{"formula": "SbO2", "sg": "Pna21", "case": "holes", "xc": "r2SCAN+SOC", "Seebeck coefficient at 600 K and a carrier concentration of 1e+18 cm⁻³ [μV/K]": 745, "Seebeck coefficient at 600 K and a carrier concentration of 1e+19 cm⁻³ [μV/K]": 547, "Seebeck coefficient at 600 K and a carrier concentration of 1e+20 cm⁻³ [μV/K]": 350, "Seebeck coefficient at 600 K and a carrier concentration of 1e+21 cm⁻³ [μV/K]": 164}
{"formula": "NaHoS₂ (sodium holmium sulfide)", "sg": "R3̄m, No. 166", "xc": "r²SCAN", "centre of the most intense infrared absorption band [cm⁻¹]": 188, "intensity of the strongest IR band [km/mol]": 1129, "sum of IR intensities [km/mol]": 1477, "wavenumber of the highest-lying longitudinal polar phonon [cm⁻¹]": 313}
{"formula": "AgSnO₅As", "sg": "C2/c, No. 15", "case": "As 3d5/2 core level", "xc": "HSE", "binding energy EB (E_VBM = 0) [eV]": 42.92}
{"formula": "Ag₃PO₄", "sg": "I4̄2m, No. 121", "case": "electrons", "xc": "HSE06+SOC", "Seebeck coefficient at 600 K and a carrier concentration of 1e+18 cm⁻³ [μV/K]": -473, "Seebeck coefficient at 600 K and a carrier concentration of 1e+19 cm⁻³ [μV/K]": -278, "Seebeck coefficient at 600 K and a carrier concentration of 1e+20 cm⁻³ [μV/K]": -109}
{"formula": "KOsF₆ (potassium osmium fluoride)", "sg": "R3̄, No. 148", "xc": "HSE", "ε∞": 2.25, "optical refractive index": 1.50, "double refraction": 0.023, "below-bandgap Fresnel reflectance": 0.040, "high-frequency polarizability α∞ [Å³ per formula unit]": 8.24}
{"formula": "MgSb2S4", "sg": "C2/m", "case": "at 300 K", "xc": "r2SCAN+rVV10", "median velocity of phonons carrying heat along the worst-conducting direction [km/s]": 1.2, "median lifetime of the phonons responsible for heat conduction along the hardest heat-flow direction [ps]": 18}
{"formula": "La₂W₃O₁₂ (lanthanum tungsten oxide)", "sg": "C2/c, No. 15", "xc": "r²SCAN", "εs": 11.0}
{"formula": "TlPt2S3", "sg": "P-3m1", "xc": "HSE06+SOC", "intrinsic carrier concentration at 900 K [cm^-3]": 3e+16}
{"formula": "La₂Al₄O₉ (lanthanum aluminum oxide)", "sg": "Pbam, No. 55", "xc": "r²SCAN", "remark": "has imaginary modes", "ε∞": 3.54, "optical refractive index": 1.88, "double refraction": 0.081, "below-bandgap Fresnel reflectance": 0.094, "high-frequency polarizability α∞ [Å³ per formula unit]": 19.9, "wavenumber of the highest-lying longitudinal polar phonon [cm⁻¹]": 980}
{"formula": "α-Sr3(PO4)2", "sg": "R-3m", "case": "holes", "xc": "r2SCAN+SOC", "Seebeck coefficient at 900 K and a carrier concentration of 1e+18 cm⁻³ [μV/K]": 831, "Seebeck coefficient at 900 K and a carrier concentration of 1e+19 cm⁻³ [μV/K]": 633, "Seebeck coefficient at 900 K and a carrier concentration of 1e+20 cm⁻³ [μV/K]": 435, "Seebeck coefficient at 900 K and a carrier concentration of 1e+21 cm⁻³ [μV/K]": 239}
{"formula": "KNdW₂O₈ (potassium neodymium tungsten oxide)", "sg": "C2/m, No. 12", "xc": "r²SCAN", "εs": 12.2}
{"formula": "CuHg₂GaSe₄ (copper mercury gallium selenide)", "sg": "I4̄2m, No. 121", "xc": "r2SCAN+rVV10", "remark": "without LO-TO splitting", "highest phonon wavenumber at q = 0 (without LO–TO splitting) [cm⁻¹]": 230}